Simulation summary

Mn_4 on α-cristobalite SiO2(101) with 4.9 F/nm², unreacted with the surface | DFT (PBEsol) (remark: the same calculation in r2SCAN+rVV10 missed its lab check; rests on an intact structure that is metastable against reacting with the surface; the flat form isn't level) | energy of the non-flat (heaped or upright) geometry referenced to the flat-lying geometry 0.70 eV